According to r2SCAN, a (1 1 1)-oriented IrPt6CuSi4 surface in No. 215 has a CH4 adsorption energy ΔE_ads in the molecular state from r2SCAN of -0.16 eV.
At the r2SCAN level, a (1 1 1)-oriented CeCu4Cd surface in No. 216 shows a CH4 adsorption energy ΔE_ads in the molecular state from r2SCAN of -0.32 eV.
At the r2SCAN level, a (0 0 1)-oriented Na18Mg18RhSnBi16 surface in No. 99 shows a CH4 adsorption energy ΔE_ads in the molecular state from r2SCAN of -0.12 eV.
At the r2SCAN level, a (11-20)-oriented Zn23TiSe24 surface in No. 156 shows a CH4 adsorption energy ΔE_ads in the molecular state from r2SCAN of -0.36 eV.